First-principles data

HSE gives orthorhombic Cd₄SeS₃ (space group #31) a calculated least direct gap of 2.01 eV.